Computed values

Formula	Space group	System	Theory	Result
ordered Zn0.5Cd0.5Se0.25Te0.75	No. 5	-	DFT-PBEsol	Zn-site bond length averaged over the 4 nearest neighbours 2.587 angstrom
BaEuAl8	No. 65	-	DFT-PBE	volume per atom 22.5 Å³/atom
Sc3Ga2AlN6	No. 8	-	DFT-PBE	volume per atom 12.9 Å³/atom
Ru3Rh	No. 187	-	DFT-PBEsol	enthalpy of formation 0.00 eV/atom
ordered Zr0.2Ti0.8N	No. 87	-	DFT-r2SCAN	unit-cell edge length a 6.826 angstrom; c 4.337 angstrom; density 5.797 g/cm^3; mean distance to the closest neighbouring atom 2.099 angstrom
ZrTaWC3	No. 164	P-3m1 ordering, 0% unlike pairs	PET-MAD-S 1.6 (machine-learned potential)	enthalpy of formation -0.55 eV/atom
Hf2Nb2CrC5	No. 160	-	DFT-PBE	N(E) within ~0.2 eV of EF 0.407 states/eV per atom; spin polarisation in the vicinity of the Fermi level 22.97 %; maximum local spin moment 1.752 μ_B
ordered Ba0.5Sr0.5Si2	No. 10	(010)-plane biaxial strain: +1.5%	DFT-PBEsol	volume per atom 24.3 Å³/atom